First-principles data

r²SCAN gives Ti4BC2 in Cmcm a principal component of the electric field gradient at the boron site of 0.27 ×10²¹ V/m², an electric field gradient asymmetry η at the boron nucleus of 0.79, a B quadrupolar coupling magnitude of 0.263 MHz, a highest B NQR frequency of 0.144 MHz, a principal component of the electric field gradient at the carbon site of -0.23 ×10²¹ V/m² and an electric field gradient asymmetry η at the carbon nucleus of 0.79.